According to DFT-PBEsol, orthorhombic FeCoB2 (space group Imma, #74) has a density of states within about 0.2 eV of the Fermi level of 0.598 states/eV per atom, a spin polarisation near the Fermi level of -29.05 % and a largest spin moment on one atom of 1.193 μB.
According to RPBE, rhombohedral Co3NiCu (space group R3m, #160) has a density of states within about 0.2 eV of the Fermi level of 0.909 states/eV per atom, a spin polarisation near the Fermi level of -65.68 % and a largest spin moment on one atom of 1.636 μB.
According to DFT-PBEsol, trigonal PdNi (space group P-3m1, #164) (-1% biaxial strain in the (0001) plane) has a net moment of 0.49 μB per atom.
According to PET-MAD-S 1.6 (machine-learned potential), cubic Cs2SeBrF6 (space group Fm-3m, #225) has a lowest optical phonon at the zone centre (negative if imaginary) of -38.11 cm⁻¹.